DFT results

N<sub>3</sub>NaSi<sub>2</sub> (space group P6<sub>1</sub>) was studied in r²SCAN, where its misfit strain for the best symmetry-preserving match to GaN(0001) equals 0.1 %, its smallest commensurate supercell area on GaN(0001) with strain ≤ 2% equals 26 Å², its lattice mismatch strain with GaN(0001) for the best simple match that retains symmetry equals 0.1 % and its misfit strain for the best simple lattice match to GaN(0001) equals 0.1 %.